## alpha-aluminium oxide (R-3c, no. 167), Mo_Al defect, μ_tot(q = +3) = 0 μB, μ_tot(q = +2) = 1 μB
HSE06 results
remark: the carrier changes its orbital on the way; such barriers missed their lab check, and real ones can be far lower
classical activation energy for hole capture at charge +2, from the CC diagram: 0.02 eV
hole capture barrier from Marcus theory (initial charge state +2): 0.01 eV

## gaseous AlMe2(NiPr2), name: (diisopropylamido)dimethylaluminium
binary-encounter-Bethe (BEB) theory on Hartree-Fock orbitals with an ωB97M-V threshold results
remark: this method missed its lab check
maximum total electron ionization cross section σ_max: 27.0 Å²